Calculated properties

| Crystal | System | Method | Remark | Enthalpy change from the free reactants at 298 K [kJ/mol] |
|---|---|---|---|---|
| ligand-exchange intermediate for TiI4(g) + AlCl3(g) → TiClI3(g) + AlCl2I(g) | singlet, with both the reactant and the product bonds | PBE0-D3(BJ)//ωB97X-D3(BJ) | not checked against measurements | -57.1 |
| ligand-exchange intermediate for RhCl3(g) + Al(C2H5)3(g) → Rh(C2H5)Cl2(g) + Al(C2H5)2Cl(g) | singlet, with both the reactant and the product bonds | PW6B95-D3(BJ)//ωB97X-D3(BJ) | not checked against measurements; a ground state's spin is unsure | -312.1 |
| reactant complex of the gas-phase ligand exchange Rh(Me-amd)(CO)2 + BH3 → RhH(CO)2 + BH2N(C(CH3)(NCH3))(CH3) | singlet; Me-amd: N,N'-dimethylacetamidinate | r2SCAN-D4//ωB97X-D3(BJ) | not checked against measurements | -115.6 |
| the product complex of the gas-phase abstraction TiBr4 + H → TiBr3 + HBr | doublet | ωB97M-V//ωB97X-D3(BJ) | not checked against measurements | -124.3 |
| product complex for the gas-phase ligand-exchange reaction RhCl3 + AlH3 → RhHCl2 + AlH2Cl | calculated as a singlet | ωB97M-V//ωB97X-D3(BJ) | not checked against measurements; a ground state's spin is unsure | -462.8 |
| product complex of the gas-phase reaction Si(OCH3)3(CH2CH2CH3) + Si(OH)2(OSiH3)2 → Si(OCH3)2(CH2CH2CH3)(OSi(OH)(OSiH3)2) + CH3OH | singlet; second reactant: a molecular model of a geminal silanol; surface modeled: silica | ωB97M-V//ωB97X-D3(BJ) | not checked against measurements | -74.8 |
| product complex of the gas-phase abstraction Ni(acac)2 + OH → Ni(CH3C(O)CHC(CH2)O)(acac) + H2O | quartet; acac: acetylacetonate | r2SCAN-D4//ωB97X-D3(BJ) | not checked against measurements; a ground state's spin is unsure | -156.9 |
| intermediate of the gas-phase ligand exchange Nb((CH3)3CN)(N(CH3)2)3 + SiH2Cl2 → Nb((CH3)3CN)(N(CH3)2)2Cl + SiH2ClN(CH3)2 | singlet, both breaking and forming bonds present, off the reaction path | r2SCAN-D4//ωB97X-D3(BJ) | not checked against measurements | -37.0 |